MgIn₂S₄ (P4̄2m), at the lattice parameters of MgIn₂Se₄ / BLYP (remark: without LO-TO splitting) / highest Γ-point phonon frequency 257 cm-1
MgCd₃ (Pm3̄m) / MN12-SX / calculated E_g 0.00 eV; vs observed: MgCd3 (DO_19, P63/mmc): band gap = 0 eV (a metal, no gap)
RbHgBiBr₃Cl₃ (P1) / r²SCAN+D4 (remark: doubtful: it includes the strain energy of another functional's geometry) / enthalpy of formation -1.25 eV atom⁻¹
Sc₂SbTe (P4/mmm) / rSCAN / V/N 25.5 Å3/atom
LaInCN₂O₂ (P3m1) / SevenNet-l3i5 (machine-learned potential) / V/N 14.9 Å3/atom
Cu₂TiBr₆ (R3̄) / rVV10 / mass per unit volume 4.648 g/cm3 / mean nearest-neighbour (NN) spacing 2.405 Å / a-axis lattice constant 6.620 Å / length of lattice vector c 18.48 Å / ⟨d⟩ from the Ti site to its 6 NNs 2.563 Å
PtAu₂ (I4/mmm) / GGA-PBEsol / room-temperature resistivity 3.2 micro-ohm cm
Y₅LuN₆ (C2/m) / r²SCAN / calculated direct band gap 0.970 eV
CoRh₂Ni₃Zn₆ (Immm) / GGA-PBEsol / polycrystalline longitudinal sound velocity 5.417 km/s / polycrystalline transverse sound velocity 2.750 km/s / elastic Debye temperature θ_D 400.5 K
W₃N (P6₃22) / revTPSS (remark: doubtful: it includes the strain energy of another functional's geometry) / enthalpy of formation -0.02 eV atom⁻¹
RuPb₄P₄ (P1) / r²SCAN / lowest optical-branch frequency at the BZ center (negative for an imaginary mode) 54.63 cm-1
Cu₂ZrBi₂ (P3̄m1) / GGA-PBEsol / bulk modulus B_0 46 GPa
NiPtCu₈ (P4/m), +0.8% biaxial strain parallel to (001) / EAM (force field) / V/N 11.7 Å3/atom
In4Al3As2Bi5 (R3m), on the lattice of In4Al3As2Sb5 / r²SCAN (remark: without LO-TO splitting) / highest Γ-point phonon frequency 362 cm-1
Ga₃AlN₂P₂ (R3m) / PET-OMat-S (machine-learned potential) / c44 54.78 GPa / Poisson's ratio (Hill) 0.259 / Vickers hardness predicted by an empirical model 8.591 GPa / polycrystalline longitudinal sound velocity 6.434 km/s / polycrystalline transverse sound velocity 3.671 km/s / elastic Debye temperature θ_D 481.7 K
MoPt2-type WPt₂, uniaxial strain ε = -2.25% along [100] / r²SCAN+SOC / density of states within about 0.2 eV of the Fermi energy 0.520 states/eV per atom / Fermi velocity averaged over the Fermi surface 5.729 10⁵ m/s / uniaxial stress σ (positive in tension) -10.38 GPa